Calculated properties

Calculations on tetragonal Na2SrSiTe4 (space group I-42m, #121) with DFT (PBEsol) yield a ΔE_f of -0.78 eV/atom.
With WC, we obtain for Cs2Rb2AuIBr2 (space group Cmmm) a ΔE_f of -1.54 eV/atom.
Calculations on orthorhombic AuLaSi (space group Pmmm, #47) with DFT (PBEsol) yield a ΔE_f of -0.86 eV/atom.
Calculations on tetragonal InGe2NbO8 (space group I-4m2, #119) with DFT (LDA) yield a ΔE_f of -2.18 eV/atom.
Calculations on monoclinic ordered Hf1.75Zr0.25O (space group Cm, #8) with SevenNet-0 (machine-learned potential) yield a ΔE_f of -1.71 eV/atom.
Calculations on rhombohedral GeSi8C (space group R3m, #160) with r²SCAN+rVV10 yield a ΔE_f of 0.20 eV/atom.
Calculations on tetragonal Na4Cs4PoTe3 (space group I4mm, #107) with DFT (r2SCAN) yield a ΔE_f of -1.21 eV/atom.
With DFT (r2SCAN), we obtain for orthorhombic SnNi2Sc2 (space group Cmmm, #65) a ΔE_f of -0.61 eV/atom.
With MACE-MPA-0+D3(BJ) (machine-learned potential), we obtain for Ga4GeAs2Se (space group I-42m) a ΔE_f of -0.26 eV/atom.
With AM05, we obtain for hexagonal GaNiLa (space group P-6m2, #187) a ΔE_f of -0.45 eV/atom.
With SevenNet-l3i5 (machine-learned potential), we obtain for Sn4GeS5 (space group I4) a ΔE_f of -0.37 eV/atom.
With rVV10, we obtain for monoclinic BSH (space group P2_1/m, #11) a ΔE_f of -0.30 eV/atom.
Calculations on tetragonal MgBaAsBr (space group P4/nmm, #129) with hybrid DFT (HSE06) yield a ΔE_f of -1.49 eV/atom.
With MACE-MPA-0 (machine-learned potential), we obtain for cubic Co3Si (space group Pm-3m, #221) a ΔE_f of -0.26 eV/atom.
Calculations on monoclinic scandium vanadate (space group P2/c, #13) with hybrid DFT (HSE06) yield a ΔE_f of -2.97 eV/atom.
With BLYP, we obtain for monoclinic AlGa3Sb2PN (space group Pm, #6) (remark: doubtful: it includes the strain energy of another functional's geometry) a ΔE_f of -0.18 eV/atom.
Calculations on TaNb3C2As2 (space group P3m1) with DFT (r2SCAN) yield a ΔE_f of -0.77 eV/atom.
With DFT (r2SCAN), we obtain for CaMgAgAuCd (space group C2221) a ΔE_f of -0.41 eV/atom.
Calculations on Ti2VSi2Ge (space group Cmmm) with RPA@r²SCAN yield a ΔE_f of -0.35 eV/atom.
With DFT (LDA), we obtain for rhombohedral Mg2SCl2 (space group R-3m, #166) a ΔE_f of -2.08 eV/atom.
Calculations on cubic Nb3HfCN3 (space group Pm-3m, #221) with hybrid DFT (HSE06) yield a ΔE_f of -1.14 eV/atom.
With PET-MAD-S 1.6 (machine-learned potential), we obtain for tetragonal B3N2Sb (space group P-4m2, #115) a ΔE_f of -0.10 eV/atom.
Calculations on NbW4MoC6 (space group P-6m2) with DFT (r2SCAN) yield a ΔE_f of -0.23 eV/atom.
With hybrid DFT (HSE06), we obtain for tetragonal SnScAl2 (space group P4/mmm, #123) (remark: doubtful: it includes the strain energy of another functional's geometry) a ΔE_f of -0.35 eV/atom.
Calculations on orthorhombic Al2CuIrRu2 (space group F222, #22) with hybrid DFT (HSE06) yield a ΔE_f of -0.16 eV/atom.
Calculations on AuCu4Sn3 (space group Pmm2) with DFT (r2SCAN) yield a ΔE_f of 0.06 eV/atom.
Calculations on cubic YLa3O (space group Pm-3m, #221) with WC yield a ΔE_f of -1.18 eV/atom.
Calculations on MgZn3STeSe2 (space group Pmm2) with WC (remark: doubtful: it includes the strain energy of another functional's geometry) yield a ΔE_f of -0.71 eV/atom.
With MACE-MPA-0 (machine-learned potential), we obtain for cubic NiRhZr6 (space group Pm-3, #200) a ΔE_f of -0.19 eV/atom.
Calculations on Y4Ti4Pb3Ge (space group I4mm) with hybrid DFT (HSE06) (remark: doubtful) yield a ΔE_f of -0.57 eV/atom.
Calculations on tetragonal Rh2BaSb2 (space group I4/mmm, #139) with hybrid DFT (HSE06) yield a ΔE_f of -0.85 eV/atom.
Calculations on ZrRuAl (space group P-62m) with AM05 (remark: doubtful: it includes the strain energy of another functional's geometry) yield a ΔE_f of -0.59 eV/atom.